Computed values

- (1 1 0) AlB₂P₃ surface in Cmc2₁, 10.3 Å slab: PBE ionization energy 5.2 eV